Calculations on the reaction S-H* + SiH3(NiPr2) → S-SiH3* + HNiPr2 (first ligand exchange) on Ge(100)-2×1 covered by SH and H (one each per dimer), same-side SH arrangement along the dimer row (surface supercell of 1.28 nm²) with HSE06-D3(BJ)//r2SCAN+rVV10 (remark: r2SCAN+rVV10 missed its lab check on barriers) yield an activation energy from the adsorbed state of 0.38 eV, a relative energy of the transition state (zero = separated reactants) of -0.28 eV, a ΔE‡_rev (adsorbed products) of 0.86 eV and a max(Ej − Ei) over all states i and later states j of the reaction path, including the desorbed state of 0.50 eV.
Calculations on the etch step (*O)3Si(OCH3) + HF(g) + H2O(g) → (*O)3SiF + CH3OH(g) + H2O(g) (HF replacing OCH3, with H2O as the proton's relay) on (101) α-cristobalite SiO2 bearing 4.9 OCH3 groups per nm² (in-plane cell area of 1.63 nm²) with r2SCAN+rVV10 (remark: this method missed its lab check on barriers) yield an activation energy from the adsorbed state of 0.86 eV, a transition state energy ETS referenced to the free reactants of -0.35 eV, a ΔE‡_rev (adsorbed products → TS) of 0.17 eV and a max(E_later − E_earlier) over all pairs of states on the reaction pathway, desorption included of 1.05 eV.